Calculated properties

stannite-type Ag₂ZnGeSe₄ | hybrid DFT (HSE06) | mean atomic volume: 25.2 Å^3/atom
B4 Ga1 P4 Sb1 in I4̄ | DFT-LDA | electron effective mass: 0.31 m_0
B4N3P in Cm, -0.5% biaxial strain in the (001) plane | DFT (PBEsol) | mean atomic volume: 7.2 Å^3/atom
Al2 In2 N1 P3 in Pmm2 | vdW-DF-cx | computed smallest direct gap: 0.276 eV
Mg1 O6 Sr5 in C2/m, biaxially strained by +3% in the (100) plane | MVS | computed smallest direct gap: 4.120 eV
Ir3 P4 Rh1 S4 in R3 | WC (remark: doubtful: it includes the strain energy of another functional's geometry) | mixing energy relative to IrPS and RhPS in the P213 structure: -0.363 meV/atom
Br6 In1 K2 Tl3 in C2 | PET-OMat-S (machine-learned potential) | polycrystalline transverse sound velocity: 1.195 km/s | θ_D from elastic constants: 118.0 K
O12 Sc6 W1 in R3̄ | hybrid DFT (HSE06) | computed band gap: 4.68 eV
Hf2 Ni3 Pt3 Zn3 Zr1 in Imm2 | hybrid DFT (HSE06) | mean atomic volume: 15.3 Å^3/atom
Ag1 Br2 Cs1 in P4/nmm | DSH+SOC | computed smallest direct gap: 5.231 eV
Ca2 Ge3 O8 in C2/m | DFT (PBEsol) | formation energy per atom: -2.27 eV atom⁻¹
As1 Na2 P1 Zn2 in P6̄m2 | PET-OMat-S (machine-learned potential) | mean atomic volume: 21.7 Å^3/atom
WNi2Al3 in P4/mmm | PET-OMat-S (machine-learned potential) | mean atomic volume: 13.1 Å^3/atom
Ag1 Al1 Zr2 in P4/mmm | DFT-LDA | lowest optical-branch frequency at the BZ center (negative for an imaginary mode): 116.8 cm⁻¹
Hg6 Se5 Te1 in P3m1 | DFT (PBEsol) | lowest optical-branch frequency at the BZ center (negative for an imaginary mode): 15.00 cm⁻¹
ordered Hg₀.₅Zn₀.₅Se in Pmc2₁ | DFT (r2SCAN) | lowest optical-branch frequency at the BZ center (negative for an imaginary mode): 21.41 cm⁻¹ | directionally averaged lattice thermal conductivity κ_L at 300 K: 1.344 W/mK | mean phonon thermal conductivity κ_ph at 300 K, excluding phonon-isotope scattering: 1.352 W/mK
Fe3Ge in Fm-3m, +2.4% uniaxial strain along [111], other dimensions held | MACE-MPA-0 (machine-learned potential) | elastic strain energy: 6.847 meV/atom | σ (uniaxial, tension positive): 7.341 GPa
Ag2 As1 Cu1 S4 in I4̄ | PET-OMAD-S (machine-learned potential) | mean atomic volume: 20.3 Å^3/atom
Ni1 Pt1 Ti1 Zn1 in I4̄m2 | DFT (r2SCAN) (remark: doubtful) | ρ_ab (phonon-limited, 300 K): 43.13 uOhm cm | c-axis electron-phonon resistivity at 300 K: 59.57 uOhm cm | λ_e-ph: 0.108 | average distance an electron travels between collisions at 300 K: 16.15 nm
Be1 Cd1 P4 Sn2 in I4̄ | DFT-LDA | computed band gap: 0.70 eV
Co1 Cu2 in C2/m | PBEsol+SOC | magnetic moment: 0.53 μ_B/atom
K1 Si1 Tl1 in P6̄m2 | DFT (PBEsol) | bulk modulus B_0: 26 GPa
AgGaGeSe4 in I-4, +2.4% uniaxial strain along [100], other dimensions held | DFT (PBEsol) (remark: doubtful) | ε(0): 12.2
Al1 Sb1 Sn1 Te4 in R3m | optB88-vdW | electronic density of states near the Fermi level (within about 0.2 eV): 0.077 states/eV per atom